When monoclinic ScS$_2$ [P2$_1$/c] is calculated with PET-OMat-S (machine-learned potential), the formation energy is -1.4 eV per atom.
When A15 Mo$_3$Al [Pm$\bar{3}$n] (+2% uniaxial strain along [111]) is calculated with r2SCAN meta-GGA, the density of states within about 0.2 eV of the Fermi level is 0.451 states/eV per atom, the energy relative to the unstrained cell is 5.161 meV/atom and the uniaxial stress, positive in tension is 5.559 GPa.